First-principles data

According to PBEsol ΔSCF on r²SCAN+rVV10 geometries, a surface Hf atom (bonded to 6 O, and to O of the adsorbate; 2.0 Å below the adsorbate-free surface's top heavy atom) beside reacted acetylacetone (enol) (split into C5H7O2 (on Hf) and H (on O)) on clean a-HfO₂ slab (θ = 0.84 nm⁻²) (remark: its lab check passed, but had no case like this; one small patch, and a learned potential made the glass; its calibration, in a metal, may not carry over; other products may be lower; less sure for a transition metal in a compound) has a binding energy E_b of the hafnium 4f7/2 level with respect to the vacuum level of the surface without adsorbates (calibrated to one measured line) of 21.57 eV.